Nb₃Ir (Pm3̄n), Si atom occupying an Ir lattice site, 1-in-8 replacement | DFT (PBEsol) | ΔE_sub 0.01 eV
CaLaIr (Pnma), Hf atom occupying a Ca lattice site, 1-in-8 replacement | OFR2 (remark: doubtful: it includes the strain energy of another functional's geometry) | ΔE_sub 0.49 eV
wadsleyite (Mg2SiO4) (Imma), B substituting for Si, 1 in 4 | DFT (PBEsol) | ΔE_sub 4.40 eV
ordered CdS₀.₃₇₅Se₀.₆₂₅ (P3m1), Sb atom occupying a Se lattice site (site 2 of 5), 1-in-15 replacement | r²SCAN+rVV10 | ΔE_sub 2.54 eV
Sn2As2Te5 (P-3m1), Bi substituting for Te (next to 3 As), 1 in 20 | optB86b-vdW (remark: doubtful: it includes the strain energy of another functional's geometry) | ΔE_sub -0.11 eV
Al₆AsSb₅ (Cm), P atom occupying a Sb lattice site (site 4 of 5), 1-in-30 replacement | vdW-DF-cx (remark: doubtful: it includes the strain energy of another functional's geometry) | ΔE_sub -0.67 eV
Ag₄Zn₅ (I4/mmm), Ni atom occupying a Zn lattice site (next to 4 Ag and 8 Zn), 1-in-15 replacement | r²SCAN+rVV10 | ΔE_sub 0.18 eV
L12 PdCu3 (Pm-3m), Li substituting for Cu, 1 in 24 | DFT (PBEsol) | ΔE_sub -0.43 eV